Within EAM (force field), monoclinic CoPd2Ni3 (C2) (-3% uniaxial deformation along [001]) is found to have a cell volume per atom of 12.4 Å³/atom.